Computed values

r²SCAN gives WPd2Pt in P4mm a permittivity at 633 nm (ε1) of -5.4 and a permittivity at 633 nm (ε2) of 26.
r²SCAN gives Ta<sub>2</sub>NiGe in P-1 a permittivity at 633 nm (ε1) of 4.2 and a permittivity at 633 nm (ε2) of 21.